Simulation summary

Formula, Symmetry, Case, Theory, Calculated band gap in LDA [eV]
Li2RhGa, "F-43m, No. 216", compare: elements, LDA, 0.00
CuGe2As3, "Cc, No. 9", compare: mixture, LDA, 0.00
CaNiIn4, Cmcm, compare: mixture, LDA, 0.00
Y3Ni4Zn2, "Amm2, No. 38", compare: mixture, LDA, 0.00